[r2SCAN+U] V2SiO4 [Fd-3m]: calculated direct band gap = 2.41 eV
[r2SCAN+rVV10] LaPdBi2 [P4/nmm]: ΔHf = -0.8 eV/atom
[HSE06] Tl2GeS3 [P-1]: calculated band-gap energy = 2.2 eV [lab value: band gap 2.3 eV]
[r2SCAN+D3] Mg(OH)2 [P4_12_12]: net spin moment = 0.0 Bohr magnetons per atom
[r²SCAN] CaPtIn [Pnma]: crystallographic density Dx = 8.66 g/cm³, energy relative to competing phases = -29 meV/atom, crystal binding energy relative to isolated atoms = 4.33 eV/atom, Fermi-level density of states = 0.42 per eV per atom
[r²SCAN] Ni5Cu4Be3 [P4/mmm]: crystallographic density Dx = 8.07 g/cm³, energy relative to competing phases = 11 meV/atom, crystal binding energy relative to isolated atoms = 4.41 eV/atom, Fermi-level density of states = 0.34 per eV per atom
[GGA-PBE] Cs2BaI4 [Pbam], ISPIN = 1: ΔHf = -1.7 eV/atom
[diffusion Monte Carlo on cohesion (with LDA's fixed nodes, against r2SCAN)] MgBe4CN2 [R-3m]: DMC correction to the cohesive energy = -0.26 eV/atom